Simulation summary

Q: What does r²SCAN on HSE06 geometries give for Pt at a substitutional site complexed with C at a substitutional site (Pt_{Si}–C_{Si}) in c-Si (charge -1, spin 1/2, about Cs symmetry, nucleus: C with 3 Si at 1.93 Å and 1 Pt at 2.19 Å, part of the defect, 2.19 Å from the atom with the most spin)?
A: The net spin within the atom's Voronoi cell is 0.021 electrons.

Task: estimate the DD-PBE0 on HSE06 geometries result for a substitutional N impurity at the C site complexed with a substitutional F impurity at the C site (N_{C}–F_{C}) in 4H-SiC (P63mc) (4H polytype, charge +1, spin 1/2, on the hexagonal site of C and the quasi-cubic site of C, about C1 symmetry, nucleus: Si with 3 C at 1.86 to 1.90 Å, with the most spin) (remark: this charge is never the stable one).
Answer: net spin within the atom's Voronoi cell 0.373 electrons

Q: What does HSE06 give for a substitutional P impurity at the O site (P_{O}) in quartz (SiO2) (P3221) (charge 0, spin 1/2, about C1 symmetry, nucleus: Si with 3 O at 1.61 to 1.62 Å and 1 P at 2.17 Å, 2.17 Å from the atom with the most spin, mean of 2 alike)?
A: The net spin within the atom's Voronoi cell is 0.021 electrons, the spin-up minus spin-down s occupation in the atom's PAW sphere is -0.004 electrons, the PAW-sphere p spin population of the atom is -0.004 electrons and the atomic d spin population ρd (PAW sphere) is 0.004 electrons.

Q: What does DD-PBE0 on HSE06 geometries give for N on Si's site in β-Si3N4 (P63/m) (charge +2, spin 1/2, about Cs symmetry, nucleus: Si with 4 N at 1.72 to 1.73 Å, 1.72 Å from the atom with the most spin, the higher in isotropic coupling's size of 2 such)?
A: The net spin within the atom's Voronoi cell is 0.007 electrons.